Calculated properties

## gaseous GaH2(PH3), name: dihydrido(phosphine)gallium
G0W0@ωB97X-D3(BJ)//ωB97X-D3(BJ) results
remark: not checked against measurements
IE of occupied level 7, numbered from the top with degenerate levels merged: 15.0 eV
IE of occupied level 8, numbered from the top with degenerate levels merged: 15.1 eV
IE of occupied level 9, numbered from the top with degenerate levels merged: 22.1 eV
IE of occupied level 10, numbered from the top with degenerate levels merged: 25.2 eV

## gaseous AlF(NH2), name: amidofluoroaluminium
G0W0@ωB97X-D3(BJ)//ωB97X-D3(BJ) results
remark: not checked against measurements
IE of occupied level 7, numbered from the top with degenerate levels merged: 16.3 eV
IE of occupied level 8, numbered from the top with degenerate levels merged: 16.8 eV
IE of occupied level 9, numbered from the top with degenerate levels merged: 26.5 eV
IE of occupied level 10, numbered from the top with degenerate levels merged: 35.6 eV

## gaseous SiCl3(OAc), name: (acetato)trichlorosilane
G0W0@ωB97X-D3(BJ)//ωB97X-D3(BJ) results
IE of occupied level 7, numbered from the top with degenerate levels merged: 13.1 eV
IE of occupied level 8, numbered from the top with degenerate levels merged: 14.1 eV
IE of occupied level 9, numbered from the top with degenerate levels merged: 14.4 eV
IE of occupied level 10, numbered from the top with degenerate levels merged: 14.9 eV
IE of occupied level 11, numbered from the top with degenerate levels merged: 15.2 eV
IE of occupied level 12, numbered from the top with degenerate levels merged: 15.3 eV

## gaseous MoO2Cl, name: chlorodioxomolybdenum
G0W0@ωB97X-D3(BJ)//ωB97X-D3(BJ) results
remark: not checked against measurements
IE of occupied level 7, numbered from the top with degenerate levels merged: 14.2 eV
IE of occupied level 8, numbered from the top with degenerate levels merged: 14.4 eV
IE of occupied level 9, numbered from the top with degenerate levels merged: 14.5 eV
IE of occupied level 10, numbered from the top with degenerate levels merged: 15.0 eV
IE of occupied level 11, numbered from the top with degenerate levels merged: 15.3 eV
IE of occupied level 12, numbered from the top with degenerate levels merged: 25.3 eV

## gaseous SeO2F, name: fluorodioxoselenium
G0W0@ωB97X-D3(BJ)//ωB97X-D3(BJ) results
remark: not checked against measurements
IE of occupied level 7, numbered from the top with degenerate levels merged: 15.2 eV
IE of occupied level 8, numbered from the top with degenerate levels merged: 15.4 eV
IE of occupied level 9, numbered from the top with degenerate levels merged: 16.0 eV
IE of occupied level 10, numbered from the top with degenerate levels merged: 17.1 eV
IE of occupied level 11, numbered from the top with degenerate levels merged: 17.1 eV
IE of occupied level 12, numbered from the top with degenerate levels merged: 17.3 eV

## gaseous SiCl3(NEt2), name: trichloro(diethylamino)silane
G0W0@ωB97X-D3(BJ)//ωB97X-D3(BJ) results
IE of occupied level 7, numbered from the top with degenerate levels merged: 12.9 eV
IE of occupied level 8, numbered from the top with degenerate levels merged: 13.5 eV
IE of occupied level 9, numbered from the top with degenerate levels merged: 13.5 eV
IE of occupied level 10, numbered from the top with degenerate levels merged: 14.0 eV
IE of occupied level 11, numbered from the top with degenerate levels merged: 14.1 eV
IE of occupied level 12, numbered from the top with degenerate levels merged: 14.4 eV

## gaseous GeH2Cl2, name: dichlorogermane
G0W0@ωB97X-D3(BJ)//ωB97X-D3(BJ) results
remark: not checked against measurements
IE of occupied level 7, numbered from the top with degenerate levels merged: 24.9 eV
IE of occupied level 8, numbered from the top with degenerate levels merged: 25.8 eV

## gaseous SiF2Br, name: bromodifluorosilyl radical
G0W0@ωB97X-D3(BJ)//ωB97X-D3(BJ) results
remark: not checked against measurements
IE of occupied level 7, numbered from the top with degenerate levels merged: 16.5 eV
IE of occupied level 8, numbered from the top with degenerate levels merged: 17.1 eV
IE of occupied level 9, numbered from the top with degenerate levels merged: 17.3 eV
IE of occupied level 10, numbered from the top with degenerate levels merged: 18.1 eV
IE of occupied level 11, numbered from the top with degenerate levels merged: 19.8 eV
IE of occupied level 12, numbered from the top with degenerate levels merged: 25.1 eV

## gaseous HfF2(NH2), name: amidodifluorohafnium
G0W0@ωB97X-D3(BJ)//ωB97X-D3(BJ) results
remark: not checked against measurements
IE of occupied level 7, numbered from the top with degenerate levels merged: 15.8 eV
IE of occupied level 8, numbered from the top with degenerate levels merged: 16.8 eV
IE of occupied level 9, numbered from the top with degenerate levels merged: 26.4 eV
IE of occupied level 10, numbered from the top with degenerate levels merged: 34.9 eV
IE of occupied level 11, numbered from the top with degenerate levels merged: 35.5 eV

## gaseous BH2(iPr), name: isopropylborane
G0W0@ωB97X-D3(BJ)//ωB97X-D3(BJ) results
IE of occupied level 7, numbered from the top with degenerate levels merged: 16.8 eV
IE of occupied level 8, numbered from the top with degenerate levels merged: 20.0 eV

## gaseous CoCp(CO)(thf), name: carbonyl(cyclopentadienyl)(tetrahydrofuran)cobalt
G0W0@ωB97X-D3(BJ)//ωB97X-D3(BJ) results
remark: not checked against measurements; a ground state's spin is unsure
IE of occupied level 7, numbered from the top with degenerate levels merged: 8.2 eV
IE of occupied level 8, numbered from the top with degenerate levels merged: 8.2 eV
IE of occupied level 9, numbered from the top with degenerate levels merged: 8.7 eV
IE of occupied level 10, numbered from the top with degenerate levels merged: 9.7 eV
IE of occupied level 11, numbered from the top with degenerate levels merged: 10.0 eV
IE of occupied level 12, numbered from the top with degenerate levels merged: 10.4 eV

## gaseous MnH(CO), name: carbonylhydridomanganese
G0W0@ωB97X-D3(BJ)//ωB97X-D3(BJ) results
remark: not checked against measurements
IE of occupied level 7, numbered from the top with degenerate levels merged: 11.9 eV
IE of occupied level 8, numbered from the top with degenerate levels merged: 15.2 eV
IE of occupied level 9, numbered from the top with degenerate levels merged: 15.6 eV
IE of occupied level 10, numbered from the top with degenerate levels merged: 15.6 eV
IE of occupied level 11, numbered from the top with degenerate levels merged: 15.8 eV
IE of occupied level 12, numbered from the top with degenerate levels merged: 18.9 eV